Simulation summary

Crystal, Symmetry, Case, Method, Remark, Result
C2H2* dissociation to CHC* and H* on Mo/Si-terminated t-MoSi2(110), -, -, harmonic transition-state theory on rev-vdW-DF2, this method missed its lab check on barriers, log10 kf(200 °C) in s⁻¹ -4.1; log10 kf(300 °C) in s⁻¹ -1.0; log10 kf(400 °C) in s⁻¹ 1.2; log10 of the backward rate constant in site⁻¹ s⁻¹ at 300 °C and unit coverages 5.7; log10 of the reaction probability per gas-surface collision at 300 °C 0.0
HZO, "Pc, monoclinic", "Y atom occupying a Hf lattice site paired with a C atom occupying an O lattice site (YHf–CO), polar orthorhombic phase, Hf and Zr in alternate (001) planes, charge 0, spin 1/2, on the O site with 2 Hf and 2 Zr at a mean 2.19 Å, about C1 symmetry, nucleus: O with 2 Zr at 2.03 to 2.17 Å and 1 Hf at 2.11 Å, 2.69 Å from the atom with the most spin", hybrid DFT (HSE06), this charge is never the stable one, p-orbital spin population in the atom's PAW sphere 0.023 electrons
reaction Ni(acac)2* → Ni(acac)* + acac* on Ni/Si-terminated NiSi(111) precovered with 3.9 I per nm², -, "1.54 nm² cell, acac: acetylacetonate", rev-vdW-DF2, "this method missed its lab check on clean surfaces' barriers; no saddle, and the path may rise further; DFT didn't follow the whole path", "activation energy along the proposed path, from the adsorbed reactant 0.31 eV; top of the proposed energy profile, with the gas-phase reactant as the zero of energy -1.75 eV"
P substitutionals on Si sites at the (101) TB in C54 TiSi2, -, "solute coverage 2.49 nm⁻², axes a < b < c", LAK + Landauer transport, the same calculation in r2SCAN missed its lab check on pure metals' clean boundaries; the solute hardly binds there; the solute's site lies off the boundary plane; may not be converged, solute-induced increase in specific grain boundary resistance 0.203 fΩ m²; area-normalized resistance 1.17 fΩ m²; R̄ 43.1 %; areal Landauer conductance 0.3686 ×10¹⁵ S/m²
gaseous GeBr3, -, name: tribromogermyl radical, G0W0@ωB97X-D3(BJ)//ωB97X-D3(BJ), not checked against measurements, "vertical ionization energy from occupied level 13 (counted from the HOMO, degenerate levels as one) 25.0 eV"
adsorbate-free Al(111), -, "F atom (bonded to Al of the surface; one of 2 alike) of reacted F2 (split into 2 × F (on Al)), coverage 0.91 × 10¹⁴ cm⁻²", r²SCAN on r²SCAN+rVV10 geometries, other products may be lower, Bader effective charge of fluorine in the ground state -0.88 e; Bader charge of F with the core hole (hole charge included) -0.08 e; Bader electrons gained by the adsorbate upon core-hole creation (overestimates the charge transfer) 0.20
clean Si(100)-p(2×2) with buckled dimers, -, "one impact of a neutral 50 eV Ar atom, incident at 30° from the normal, on a line that passes 0.69 Å from Si at the top and 1.27 Å from Si 1.4 Å below the top, slab at 0 K", r²SCAN molecular dynamics, "not checked against measurements; one trajectory, not a mean", "E_kin(reflected Ar) 1.05 eV; fraction of incident energy retained by the reflected Ar 2.1 %; θf (scattered Ar, from normal) 25 °; angle between the incoming and outgoing velocity vectors of the reflected argon 130 °"
(0001) surface of AlN with three fluorine atoms for every four outermost aluminum atoms, -, "surface Al atom (bonded to 3 N, and to Cl of the adsorbate; 1.7 Å below the adsorbate-free surface's top heavy atom) beside reacted SiH2Cl2 (split into ClH2Si (on Al and F) and Cl (on Al)), coverage 1.00 × 10¹⁴ cm⁻²", PBEsol ΔSCF on r²SCAN+rVV10 geometries, "its lab check passed, but had no case like this; the slab has an unscreened polarization field; the slab's own field lowers the top's lines by roughly 0.55 eV against the substrate's; its calibration, in a metal, may not carry over; other products may be lower", "EB(Al 2p3/2) (adsorbate-free surface E_vac = 0, calibrated to one experimental line) 79.69 eV"
hexagonal 4H-SiC(0001) with one OH per top-layer Si, -, "ordered monolayer of the silanetriol C6H8O3Si (O-H* + R-Si(OH)3 → O-Si(OH)2R* + H2O, R = phenyl), coverage 3.49 molecules nm⁻², 2 per surface cell", r²SCAN+rVV10 on rev-vdW-DF2 geometries, not checked against measurements; on the hexagonally stacked one of this polytype's two terraces; the silanes aren't cross-linked, energy change per molecule on reaction of the gas with the uncoated surface (negative if energy is released) -0.64 eV
"hexagonal SiC (4H, P6₃mc) containing 7.6×10²⁰ Bi atoms/cm³ in place of 1.56% of the C atoms", -, "periodic neutral impurity centers of 3m symmetry, hexagonal site with a first shell of 4 Si, pristine r2SCAN lattice vectors, non-SOC calculation", DFT (r2SCAN), "not checked against measurements; another form is close in energy, and other methods may prefer it", ΔEC on doping (host-core aligned) -0.087 eV; Bloch character retained by the conduction band edge 85 %; Bi character at the bottom of the conduction band 2.1 %
gaseous Cu(acac)(OH2), -, name: (acetylacetonato)(aqua)copper, binary-encounter-Bethe (BEB) theory on G0W0 levels//ωB97X-D3(BJ), not checked against measurements, Maxwellian EII rate coefficient at kT_e = 2 eV 8.2e-16 m³/s; Maxwellian EII rate coefficient at kT_e = 3 eV 5.3e-15 m³/s; Maxwellian EII rate coefficient at kT_e = 5 eV 3e-14 m³/s; Maxwellian EII rate coefficient at kT_e = 10 eV 1.5e-13 m³/s
fifth transition state in the aqueous oxidation of the Si-Si bond of SiF3-SiF3 (a cluster model of silicon) by peracetic acid, -, "3 further explicit waters, etchant at 1 mol/L, multistep oxidation; at this point: 2 Si-O bonds form, Si-Si breaks and O-O breaks", B3LYP-D4/C-PCM, -, Si–Si distance to the leaving group 2.451 Å; magnitude of the imaginary wavenumber 344 cm-1; interatomic distance r(Si-O) for the developing bond 2.424 Å; angle of the bond being formed to the leaving-group bond 41 °
polar orthorhombic (Pca21) HfO2 with Ce on 12.5% of the cation sites, -, "clamped to the polar phase's (001) plane at -2% biaxial strain, in its own lowest orientation, one quasi-random Hf28Ce4O64 cell", r²SCAN+rVV10, not checked against measurements, computed bandgap (counting any defect levels) 2.3 eV
hexagonal lanthanum oxide, "P-3m1, trigonal", "Co atom occupying a La lattice site (CoLa), charge +2, spin 3, about Cs symmetry, nucleus: Co with 4 O at 1.79 to 1.84 Å, part of the defect and with the most spin", PBEsol on HSE06 geometries, "not checked against measurements; a lower, rearranged state exists; not a gapped ground state in this method", CQ(⁵⁹Co) 65.9 MHz
amorphous ternary oxide containing indium and gallium in a mole ratio of 1 to 1, -, "O atom (bonded to 1 In and 2 Ga; 2.65 Å from the defect) at interstitial H (charge -1; as H on metal; nearest metals Ga at 1.5 Å, Ga at 1.7 Å, Ga at 2.9 Å, In at 3.0 Å and In at 3.3 Å)", LAK on r²SCAN geometries, such values missed their lab check; a learned potential made the glass; usually not the lowest form at this charge, ¹⁷O quadrupolar coupling constant C_Q 4.99 MHz
"cerium-doped HfO2 in the polar Pca2_1 phase, Ce on 6.25% of cation sites", -, "(001) layer under equibiaxial strain of +3%, one Hf30Ce2O64 special quasi-random cell, domain-wall-free switching with interchange of spacer and polar sublayers", r²SCAN+rVV10, -, saddle-point volume per cation site 35.25 Å³; computed bandgap (at the transition state) 2.3 eV
monoclinic gallium oxide, -, "Fe atom occupying a Ga lattice site paired with a C atom occupying an O lattice site (FeGa–CO), charge +1, spin 2, on the Ga site with 6 O at a mean 2.00 Å and the O site with 3 Ga at a mean 1.87 Å, about Cs symmetry, nucleus: Ga with 4 O at 1.83 to 1.86 Å, 3.35 Å from the atom with the most spin, mean of 2 alike", hybrid DFT (HSE06), may be spin-contaminated; the isotropic part lacks core polarization, ⁶⁹Ga A-tensor eigenvalue of least magnitude 7.17 MHz; ⁶⁹Ga principal hyperfine coupling constant (second largest in magnitude) 7.74 MHz; gallium-69 hyperfine parameter along the principal axis of strongest coupling 10.3 MHz
wet-chemical Ge-Si bond oxidation in SiGe (GeH3-SiH3 cluster) by aqueous H2O2 containing HF, -, "3 additional explicit water molecules, 1 M preassociated etchant, stepwise oxidation", LC-ωPBE-D3(BJ)/SMD//B3LYP-D4, this method missed its lab check; ωB97M-V's barriers for Ge and SiGe are far above those from measured etch rates, "free energy of activation ΔG_act (25 °C, max. rise from reactants or any prior minimum) 145.0 kJ/mol; log10(k_Eyring/s⁻¹) per bond at 25 °C with 1 mol/L pre-associated etchant -12.6"
non-crystalline Zr2Al2O7, -, "reaction Zr-O + HBr → Zr-Br + H-O of one molecule with one Zr-O bond, lowest-lying among such bonds considered", r²SCAN+rVV10, this method missed its lab check on reaction energies; a learned potential made the glass; the search is unsure in glasses with a metal; the attacked bond doesn't fully break, product-state energy with the free molecule plus empty glass as the zero of energy (negative = more stable) -0.21 eV
hydroxylated anatase TiO2 (001) facet with 4.7 singly coordinated OH groups per nm², -, "surface Ti atom (bonded to 5 O, and to O of the adsorbate; 1.6 Å below the adsorbate-free surface's top heavy atom; one of 3 alike) beside intact adsorbed Hf(OMe)4, coverage 0.78 × 10¹⁴ cm⁻²", HSE06 ΔSCF on r²SCAN+rVV10 geometries, "its lab check passed, but had no case like this; the real surface's full reconstruction is left out; less sure for a transition metal in a compound", XPS chemical shift of Ti 2p3/2 from the substrate component -0.10 eV
α-cristobalite SiO2(101) slab terminated by 4.9 single Si–OH groups per nm² of surface, -, "etch step (*NH)SiF(CH3)2 + H2O(g) → *NH2 + SiF(CH3)2(OH)(g) (H2O breaking the last Si-N back bond), A_cell = 1.63 nm²", HSE06-D3(BJ)//r²SCAN+rVV10 with a CCSD(T) cluster correction, r2SCAN+rVV10 missed its lab check on barriers, activation barrier relative to the adsorbed reactants 1.35 eV; ΔETS vs. isolated reactants 0.84 eV; reverse barrier from the adsorbed products 1.46 eV
the reaction CH3NC(CH3)O* + O* → CH3C(O)NCH2* + OH* on Co(0001), -, -, rev-vdW-DF2, not checked against measurements, reaction energy for separately adsorbed reactants and products 0.32 eV
hafnon (hafnium silicate), -, "F atom occupying an O lattice site paired with a B atom occupying a Si lattice site (FO–BSi), charge -1, spin 1/2, about Cs symmetry, nucleus: O with 1 Si at 1.65 Å and 2 Hf at 2.10 to 2.11 Å, 2.66 Å from the atom with the most spin", r²SCAN on HSE06 geometries, this charge is never the stable one, eQV_zz/h at the ¹⁷O nucleus -2.32 MHz; local spin population from Voronoi analysis 0.055 electrons
amorphous In-Ga-Zn-O (In:Ga:Zn = 1:4:1), -, "Ga atom (neighbours O at 1.84, 1.84, 1.85 and 1.86 Å; nearest metal Zn at 3.02 Å; 2.39 Å from the defect) at interstitial H (charge +1; as a hydroxyl; nearest metals Ga at 2.4 Å, Zn at 2.5 Å, Ga at 3.1 Å, Ga at 3.2 Å and Ga at 3.3 Å)", DFT (r2SCAN), such values missed their lab check; a learned potential made the glass; includes a lasting rearrangement of the glass, ⁷¹Ga quadrupolar coupling constant C_Q 10.6 MHz; asymmetry parameter of the nuclear quadrupole interaction 0.62
"monoclinic Hf0.5Zr0.5O2 (P21/c) alloyed with Ga and P at 6.25% and 6.25% of the metal sites, respectively", -, "no applied stress, one SQS realization with cell contents Hf14Zr14Ga2P2O64", hybrid DFT (HSE06), not checked against measurements, ε∞ (mean) 4.23
an O vacancy near the interface of HfO2 on Si(001), -, "1.1 Å into the amorphous HfO2 from interface 1, the upper (001) face of Si against HfO2, total charge 0, reaction: the O vacancy + H2 → 2 H on its cations", r²SCAN+rVV10 + transition-state theory with a kT/h prefactor, "one path at one site in one model; the bonds that change differ from those named; more than one step, with one saddle converged; not checked against measurements", "log10 of the backward rate constant in s⁻¹, including ZPE correction, at 125 °C 0.8; log10 of the backward rate constant in s⁻¹, including ZPE correction, at 400 °C 6.0"
ZnEt2 adsorbed on β-Si3N4(0001) with 6.0 Si-H and 6.0 NH per nm², -, 0.67 intact molecules per nm², ωB97M-V//r²SCAN+rVV10, not checked against measurements, adsorption energy (negative if bound) -0.69 eV
magnesium oxide, -, "missing O atom paired with a Sc atom occupying a Mg lattice site (VO–ScMg), charge +1, atom: Mg with 5 O at 2.06 to 2.14 Å, 2.1 Å from the defect", DFT (r2SCAN), -, ground-state partial charge on magnesium from Bader analysis 1.63 e; Mg Bader charge variation ΔQ with respect to the perfect lattice -0.04 e
a Si dangling bond (backed by two Si and one O) near the interface of Al2O3 on Si(001), -, "0.6 Å into the Si from interface 1, the upper (001) face of Si against Al2O3, total charge -1, reaction: Si-H + H in a bond of the channel → bare Si + H2", DFT (r2SCAN), one path at one site in one model; the bonds that change differ from those named; the same calculation in HSE06 missed its lab check, "forward energy barrier 1.04 eV; back-reaction barrier, Eb,rev 1.01 eV; reaction energy, ΔE 0.03 eV"
the reaction Rh(hfac)(CO)2* → Rh(CF3C(O)CC(CF3)O)(CO)2* + H* on Rh(211) precovered with 5.6 Al per nm², -, "1.78 nm² cell, hfac: hexafluoroacetylacetonate", harmonic transition-state theory on rev-vdW-DF2, "this method missed its lab check on clean surfaces' barriers; it may split as it lands; the barrier may be too low, as DFT didn't follow the whole path; may be too fast, as any rise to the separated fragments isn't counted", log10 kf(200 °C) in s⁻¹ -7.4; log10 kf(300 °C) in s⁻¹ -3.6; log10 kf(400 °C) in s⁻¹ -1.0
W at the grain boundary of a Σ3 (112)[1-10] symmetric tilt bicrystal of fcc Cu, -, "on Cu sites, solute coverage 6.39 atoms/nm²", DFT (r2SCAN), -, shortest W–W interatomic distance 2.53 Å; shortest tungsten-copper distance 2.60 Å; net atomic charge of the W solute from Bader analysis 0.44 e; expansion normal to the boundary relative to the clean boundary 0.17 Å
"zinc-blende ZnS(110) surface with one H2S for every top-layer Zn, a third of them dissociated into SH and H", -, "surface Zn atom (bonded to 3 S, and to N of the adsorbate; 2.0 Å below the adsorbate-free surface's top heavy atom) beside reacted aniline (bonded to the surface, from which H2S came loose), coverage 0.82 × 10¹⁴ cm⁻²", HSE06 ΔSCF on r²SCAN+rVV10 geometries, "its lab check passed, but had no case like this; the surface is metastable, as it has a lower form; other products may be lower", XPS chemical shift of Zn 2p3/2 from the substrate component 0.20 eV